{"compound": "tetragonal Rh4FeTi5", "space_group": "P4/mmm", "method": "r2SCAN meta-GGA", "net magnetic moment μ [μ_B/atom]": 0.0}